| compound | space group | system | method | DOS within ~0.2 eV of EF [states/eV per atom] | average Fermi velocity [10⁵ m/s] | E_strain [meV atom⁻¹] | average in-plane stress (tensile positive) [GPa] |
|---|---|---|---|---|---|---|---|
| NbWMo | Fmm2 | +2.4% biaxial strain in the (001) plane | DFT-PBEsol | 0.499 | 7.729 | 21.33 | 8.809 |